Simulation summary

Task: estimate the LAK on r²SCAN geometries result for an In atom (neighbours O at 2.01, 2.07, 2.14, 2.16 and 2.36 Å; nearest metal Ga at 3.29 Å; 4.99 Å from the defect) at an O vacancy (charge +1; the missing O was bonded to 1 In and 2 Ga; nearest metals Ga at 1.9 Å, In at 2.2 Å, Ga at 2.6 Å, Zn at 3.2 Å and Zn at 3.3 Å) in low-density amorphous InGaZnO₄ (4.75 g/cm³) (remark: a learned potential made the glass; this form is never the stable one in HSE06).
Answer: atomic s spin population ρs in the PAW sphere 0.005 electrons, p-projected spin density integrated over the atomic PAW sphere 0.003 electrons and d-projected spin population within the atomic PAW sphere 0.001 electrons